Calculated properties

SnWS2Te2 (P3m1) was studied in rVV10, where its E_f equals -0.2 eV per atom.